First-principles data

Crystal  Space group  Functional  Remark  Result
Sn  Pm-3n  rSCAN  doubtful: the k-mesh, or the interpolation on it, may be too coarse  N(E) within ~0.2 eV of E_F 0.573 states/eV per atom
AgLiIn₂Te₄  Aem2  r2SCAN meta-GGA  doubtful: it includes the strain energy of another functional's geometry  configurational energy (I-4 ordering taken as zero) 33.01 meV/atom